Computed values

At the PET-MAD-S 1.6 (machine-learned potential) level, In3Al2SbS6 (space group C2/m) shows a lowest optical-branch frequency at the BZ center (negative for an imaginary mode) of -40.03 cm^-1.
According to PET-OMAD-S+D3(BJ) (machine-learned potential), YInSc2N4 (space group C2/m, no. 12) has a lowest optical-branch frequency at the BZ center (negative for an imaginary mode) of 127.4 cm^-1, an orientation-averaged phonon thermal conductivity at 300 K of 10.28 W m-1 K-1 and a Tr(κ_L)/3 at 300 K with zero isotopic mass variance of 10.28 W m-1 K-1.
At the PET-OMat-S (machine-learned potential) level, AlGa2PSb2 (space group Imm2, no. 44) shows a lowest optical-branch frequency at the BZ center (negative for an imaginary mode) of 56.80 cm^-1.
At the LDA level, Al4InN2P3 (space group R3m, no. 160) shows a lowest optical-branch frequency at the BZ center (negative for an imaginary mode) of 58.64 cm^-1.
At the GGA-PBEsol level, GaAgMn (space group P6_3/mmc, no. 194) (keeping the MnCuGa lattice) shows a lowest optical-branch frequency at the BZ center (negative for an imaginary mode) of -48.22 cm^-1.
According to AM05, Ti2CuPb (space group P4/mmm) has a lowest optical-branch frequency at the BZ center (negative for an imaginary mode) of 105.4 cm^-1.
At the HSE level, Sr5MgS6 (space group C2/m) (-2.4% uniaxial strain along [010]) shows a lowest optical-branch frequency at the BZ center (negative for an imaginary mode) of 90.64 cm^-1.
According to Stillinger-Weber (force field), Cd2HgZnSe4 (space group Cm) has a lowest optical-branch frequency at the BZ center (negative for an imaginary mode) of 60.27 cm^-1.
At the rVV10 level, Ti2Te3 (space group R-3m, no. 166) shows a lowest optical-branch frequency at the BZ center (negative for an imaginary mode) of 51.88 cm^-1.
At the HSE06+D3(BJ) level, GaHgBr4 (space group P-1, no. 2) shows a lowest optical-branch frequency at the BZ center (negative for an imaginary mode) of 21.44 cm^-1.
According to SevenNet-0+D3(BJ) (machine-learned potential), ordered Sn0.75Ge0.25S0.5Se1.5 (space group P3m1, no. 156) has a lowest optical-branch frequency at the BZ center (negative for an imaginary mode) of 11.79 cm^-1.
According to optB88-vdW, PtTe5 (space group Cmmm, no. 65) has a lowest optical-branch frequency at the BZ center (negative for an imaginary mode) of 35.90 cm^-1.
According to GGA-PBEsol, NbRh2Al (space group P4/mmm) has a lowest optical-branch frequency at the BZ center (negative for an imaginary mode) of 134.3 cm^-1.
According to r2SCAN+D4, AlAgS2 (space group Pna2_1, no. 33) (at a pressure of 4 GPa) has a lowest optical-branch frequency at the BZ center (negative for an imaginary mode) of 31.79 cm^-1, a ⟨ε_∞⟩ of 5.375 and a direction-averaged n(0) of 2.318. In the lab, AlAgS2 (chalcopyrite, I-42d) at ambient pressure shows a refractive index of 2.3.
According to GGA-PBEsol, ordered Sn0.5Ge0.5Se2 (space group I-4, no. 82) has a lowest optical-branch frequency at the BZ center (negative for an imaginary mode) of 39.89 cm^-1, an orientation-averaged phonon thermal conductivity at 300 K of 0.919 W m-1 K-1, a κ_lat ⊥ c at 300 K of 0.755 W m-1 K-1 and a Tr(κ_L)/3 at 300 K with zero isotopic mass variance of 0.928 W m-1 K-1.
According to GGA-PBEsol, Ta2SrS5O (space group Cm, no. 8) (+2% uniaxial deformation along [001], cell otherwise fixed) has a lowest optical-branch frequency at the BZ center (negative for an imaginary mode) of -40.46 cm^-1.
At the r²SCAN level, AlNbO4 (space group P21/c) shows a lowest optical-branch frequency at the BZ center (negative for an imaginary mode) of -73.86 cm^-1, a ⟨ε_∞⟩ of 4.883 and a direction-averaged n(0) of 2.210.
According to HSE, Al2CuNi (space group R3m, no. 160) has a lowest optical-branch frequency at the BZ center (negative for an imaginary mode) of 104.7 cm^-1.
According to vdW-DF-cx, Sr2TeI2 (space group P-3m1) has a lowest optical-branch frequency at the BZ center (negative for an imaginary mode) of 47.17 cm^-1.
According to PET-OMat-S (machine-learned potential), Ag2SrTe2 (space group P-3m1, no. 164) has a lowest optical-branch frequency at the BZ center (negative for an imaginary mode) of 30.94 cm^-1.
At the r²SCAN level, ordered BaSe0.25Te0.75 (space group Pmmm, no. 47) (at a pressure of 6 GPa) shows a lowest optical-branch frequency at the BZ center (negative for an imaginary mode) of 38.06 cm^-1, a ⟨ε_∞⟩ of 5.732 and a direction-averaged n(0) of 2.394.
At the GGA-PBEsol level, NaAlS2 (space group C2) (on the lattice of NaAlSe2) shows a lowest optical-branch frequency at the BZ center (negative for an imaginary mode) of 67.71 cm^-1, a ⟨ε_∞⟩ of 2.553 and a direction-averaged n(0) of 1.598.
According to GGA-PBEsol, CaGe2Te3 (space group Immm) has a lowest optical-branch frequency at the BZ center (negative for an imaginary mode) of -71.23 cm^-1.
At the GGA-PBEsol level, ordered AlAs0.25P0.75 (space group Amm2, no. 38) shows a lowest optical-branch frequency at the BZ center (negative for an imaginary mode) of 81.54 cm^-1, a ⟨ε_∞⟩ of 8.633 and a direction-averaged n(0) of 2.938.
At the GGA-PBEsol level, TiGe2O6 (space group P-31m, no. 162) shows a lowest optical-branch frequency at the BZ center (negative for an imaginary mode) of 156.1 cm^-1, a ⟨ε_∞⟩ of 5.910, a direction-averaged n(0) of 2.431 and a signed birefringence (n_ε − n_ω) of 0.111.
At the r²SCAN level, HfSi3C4 (space group Amm2, no. 38) (keeping the TiSi3C4 lattice) shows a lowest optical-branch frequency at the BZ center (negative for an imaginary mode) of 136.3 cm^-1.
At the PET-MAD-S 1.6 (machine-learned potential) level, Cd3HgSe4 (space group P-43m) shows a lowest optical-branch frequency at the BZ center (negative for an imaginary mode) of 24.91 cm^-1, an orientation-averaged phonon thermal conductivity at 300 K of 1.307 W m-1 K-1 and a Tr(κ_L)/3 at 300 K with zero isotopic mass variance of 1.318 W m-1 K-1.
According to PET-MAD-S 1.6 (machine-learned potential), RhTi2 (space group I4/mmm, no. 139) (uniaxially strained by -1% along [001]) has a lowest optical-branch frequency at the BZ center (negative for an imaginary mode) of 186.8 cm^-1.
At the PET-OMat-S (machine-learned potential) level, alpha-IrV shows a lowest optical-branch frequency at the BZ center (negative for an imaginary mode) of 105.2 cm^-1.
According to r²SCAN, GaIr2Sc (space group Fm-3m, no. 225) (under biaxial strain of +1% in the (110) plane) has a lowest optical-branch frequency at the BZ center (negative for an imaginary mode) of 149.4 cm^-1.
At the PET-OMAD-S (machine-learned potential) level, AuNaRbSb (space group Ama2, no. 40) shows a lowest optical-branch frequency at the BZ center (negative for an imaginary mode) of 27.54 cm^-1.
At the HSE06+D3(BJ) level, PtSnHfSe6 (space group R3, no. 146) (at a pressure of 4.5 GPa) shows a lowest optical-branch frequency at the BZ center (negative for an imaginary mode) of 17.11 cm^-1.